r²SCAN+rVV10 with HSE06 band edges run on vertical MgCl2/GaTe heterostructure of monolayers finished: conduction band discontinuity ΔE_c (positive if higher in the top layer) = 1.70 eV
r²SCAN+rVV10 with HSE06 band edges run on vertical InOBr/WSSe heterostructure of monolayers finished: conduction band discontinuity ΔE_c (positive if higher in the top layer) = -0.958 eV
r²SCAN+rVV10 with HSE06 band edges run on vertical GaS/SnS heterostructure of monolayers finished: conduction band discontinuity ΔE_c (positive if higher in the top layer) = -0.565 eV
r²SCAN+rVV10 with HSE06 band edges run on YOBr on PtSe2 finished: conduction band discontinuity ΔE_c (positive if higher in the top layer) = 1.93 eV
r²SCAN+rVV10 with HSE06 band edges run on vertical MoTeSe/HfS2 heterostructure of monolayers finished: conduction band discontinuity ΔE_c (positive if higher in the top layer) = 0.643 eV
r²SCAN+rVV10 with HSE06 band edges run on Bi2Se3 on WSTe (remark: unreliable, as it has next to no gap) finished: conduction band discontinuity ΔE_c (positive if higher in the top layer) = -1.97 eV
r²SCAN+rVV10 with HSE06 band edges run on vertical Sb2Te2Se/SnSe2 heterostructure of monolayers (remark: unreliable, as it has next to no gap) finished: conduction band discontinuity ΔE_c (positive if higher in the top layer) = 0.465 eV
r²SCAN+rVV10 with HSE06 band edges run on vertical ScOBr/MoTe2 heterostructure of monolayers finished: conduction band discontinuity ΔE_c (positive if higher in the top layer) = 0.399 eV